Relaxed structures from a DFT study of gaseous WCl5(NHtBu); name: (tert-butylamido)pentachlorotungsten

They can include metastable forms and fragments. An ion may have rearranged or come apart. Learned potentials proposed many of the starting structures.

The neutral form of WCl5(NHtBu) (4 C, 5 Cl, 10 H, 1 N and 1 W atoms, singlet), relaxed in ωB97X-D3(BJ):
21
pbc="F F F"
W -0.697 -1.824 1.349
Cl -2.237 -1.673 -0.311
Cl -2.041 -0.442 2.614
Cl -1.667 -3.57 2.513
Cl 0.999 -1.828 2.922
Cl 0.355 -3.461 0.102
C -1.001 1.483 -0.311
C 0.272 0.646 -0.465
C 1.498 1.549 -0.266
C 0.355 -0.042 -1.831
N 0.338 -0.39 0.611
H -1.053 1.928 0.694
H -0.988 2.296 -1.052
H -1.909 0.89 -0.471
H 1.472 2.035 0.722
H 2.432 0.971 -0.356
H 1.515 2.339 -1.032
H -0.506 -0.697 -2.012
H 1.271 -0.648 -1.904
H 0.379 0.723 -2.622
H 1.216 -0.286 1.107

The cation of WCl5(NHtBu) (4 C, 5 Cl, 10 H, 1 N and 1 W atoms, charge +1, doublet), relaxed in ωB97X-D3(BJ):
21
pbc="F F F"
W -0.832 -1.952 1.524
Cl -2.25 -1.839 -0.213
Cl -1.842 -0.188 2.461
Cl -1.877 -3.536 2.633
Cl 0.864 -1.733 3.004
Cl 0.47 -3.346 0.3
C -1.035 1.424 -0.296
C 0.278 0.662 -0.45
C 1.481 1.585 -0.182
C 0.402 0.039 -1.871
N 0.402 -0.479 0.446
H -1.099 1.908 0.688
H -1.066 2.216 -1.059
H -1.916 0.788 -0.443
H 1.449 1.987 0.842
H 2.437 1.058 -0.332
H 1.449 2.431 -0.884
H -0.449 -0.62 -2.093
H 1.337 -0.529 -1.984
H 0.409 0.866 -2.595
H 1.388 -0.743 0.505

The anion of WCl5(NHtBu) (4 C, 5 Cl, 10 H, 1 N and 1 W atoms, charge -1, doublet), relaxed in ωB97X-D3(BJ):
21
pbc="F F F"
W -0.902 -1.44 1.629
Cl -2.58 -1.347 -0.018
Cl -1.961 0.324 2.747
Cl -2.26 -2.915 2.964
Cl 0.798 -1.524 3.263
Cl -0.067 -3.368 0.592
C -0.76 1.556 -0.56
C 0.372 0.52 -0.552
C 1.725 1.249 -0.574
C 0.281 -0.415 -1.766
N 0.314 -0.271 0.691
H -0.691 2.202 0.329
H -0.691 2.184 -1.464
H -1.74 1.064 -0.543
H 1.822 1.917 0.298
H 2.557 0.526 -0.556
H 1.823 1.86 -1.486
H -0.676 -0.952 -1.771
H 1.089 -1.162 -1.733
H 0.37 0.165 -2.701
H 1.179 -0.173 1.213

The cation of WCl4(NHtBu) (4 C, 4 Cl, 10 H, 1 N and 1 W atoms, charge +1, singlet), relaxed in ωB97X-D3(BJ):
20
pbc="F F F"
W 0.995 -0.831 2.007
Cl -0.356 -2.556 2.384
Cl 2.9 -0.239 2.972
Cl 2.176 -2.226 0.666
Cl -0.081 0.252 3.682
C -1.158 1.557 -0.568
C -0.282 0.303 -0.59
C 0.732 0.323 -1.736
C -1.129 -0.965 -0.602
N 0.536 0.35 0.683
H -0.549 2.475 -0.541
H -1.84 1.553 0.295
H -1.764 1.586 -1.486
H 1.394 -0.555 -1.702
H 0.188 0.304 -2.692
H 1.346 1.236 -1.714
H -1.73 -0.976 -1.521
H -0.511 -1.875 -0.604
H -1.825 -0.992 0.25
H 0.956 1.277 0.818

The anion of WCl4(NHtBu) (4 C, 4 Cl, 10 H, 1 N and 1 W atoms, charge -1, triplet), relaxed in ωB97X-D3(BJ):
20
pbc="F F F"
W -0.251 -2.438 0.234
Cl -1.842 -1.636 1.854
Cl -2.027 -3.309 -0.988
Cl 0.982 -3.336 1.989
Cl 1.307 -3.391 -1.348
C 0.446 0.984 1.359
C 0.108 0.674 -0.105
C -1.36 0.998 -0.409
C 1.015 1.505 -1.024
N 0.379 -0.748 -0.392
H 1.503 0.748 1.562
H -0.176 0.379 2.033
H 0.274 2.051 1.579
H -1.568 2.066 -0.224
H -1.587 0.771 -1.463
H -2.024 0.393 0.223
H 0.857 2.582 -0.855
H 2.078 1.28 -0.832
H 0.799 1.289 -2.084
H 1.087 -0.864 -1.11
